DFT results

LAK on r2SCAN geometries predicts that a Ga atom (bonded to 4 O; 3.96 Å from the defect) at an O vacancy holding two H (charge 0; as two H on metals; the missing O was bonded to 1 In and 3 Zn; nearest metals Zn at 1.9 Å, In at 2.0 Å, Zn at 2.1 Å, Zn at 2.9 Å and Zn at 3.1 Å) in amorphous InGaZnO4 of low density (4.75 g/cm³) (remark: such values missed their lab check; a learned potential made the glass) has a nuclear quadrupole coupling constant C_Q of ⁷¹Ga of 16.0 MHz.